Formula & Symmetry & System & Theory & Remark & Result \\
\hline
YTi$_{0.5}$Mn$_{0.5}$O$_{3}$ & Pnma & random mixed crystal & r2SCAN+U & - & volume 11.8 Å³ per atom \\
Mg$_{3}$O$_{4}$Zn & Cm & point defect Mg$_{\mathrm{Zn}}$, in the growth that favours it most & r2SCAN with HSE06 band edges & - & formation energy with Fermi level at valence band top (charge 0) 0.16 eV \\
BaMn$_{2}$Sn$_{2}$ & I4/mmm & (1 0 1) face, outermost layer Sn, subsurface Mn & r²SCAN & - & tensile surface stress averaged over directions 0.2 N/m \\
Dy$_{3}$InS$_{6}$ & Pnnm & (1 1 0) face, outermost layer In$_{2}$S$_{3}$ (out of In$_{2}$S$_{4}$), subsurface S, from the bulk band edges & r²SCAN & 4f levels left out & electron affinity 5.17 eV \\
AlBeLa$_{3}$S$_{7}$ & P6$_{3}$ & point defect Li$_{\mathrm{Be}}$, in the growth that favours it most & r2SCAN with HSE06 band edges & - & formation energy with Fermi level at valence band top (charge +1) 0.96 eV; formation energy with Fermi level at valence band top (charge 0) 1.48 eV; formation energy with Fermi level at valence band top (charge -1) 2.04 eV \\
Ba$_{2}$O$_{7}$V$_{2}$ & P$\bar{1}$ & point defect v$_{\mathrm{V}}^{0}$, site 2i at 0.23 0.4 0.6, V-rich & r²SCAN & - & formation energy 11.14 eV \\
diamond cubic Si & Fd-3m & Sb on Si's site next to Se on Si's site & HSE06 & - & binding energy (positive if they attract) (Sb_Si(+1) + Se_Si(+1) → Sb_Si–Se_Si(+2)) -0.25 eV; binding energy (positive if they attract) (Sb_Si(+1) + Se_Si(0) → Sb_Si–Se_Si(+1)) 0.63 eV; binding energy (positive if they attract) (Sb_Si(+1) + Se_Si(0) + e⁻ → Sb_Si–Se_Si(0)) 0.75 eV \\
perovskite CaO$_{3}$Pb & - & (0 1 0) face, outermost layer O, subsurface Pb, from the bulk band edges & r²SCAN & - & electron affinity 5.09 eV \\
cubic BN & - & C$_{\mathrm{N}}$–O$_{\mathrm{N}}$ center & HSE06 & - & binding energy (positive if they attract) (Fermi level at the valence band's top) -0.17 eV; binding energy (positive if they attract) (Fermi level at mid-gap) 0.85 eV; binding energy (positive if they attract) (Fermi level at the conduction band's bottom) 0.09 eV; binding energy (positive if they attract) (between neutral defects) 5.27 eV \\
Ag2MgF8 & P21/c & (010) surface, ending in F over half a plane of F, AgF, half a plane of F and Mg, from the bulk band edges & HSE06 & - & electron affinity 7.49 eV \\
rock-salt RbF & Fm-3m & (110) surface, ending in RbF over RbF & r²SCAN & - & surface energy 0.39 J/m² \\
Al$_{3}$AuCa$_{3}$Si$_{2}$ & P$\bar{6}$2m & (10$\bar{1}$1) face, outermost layer a half layer of Al, subsurface Ca & r²SCAN & - & work function 3.00 eV \\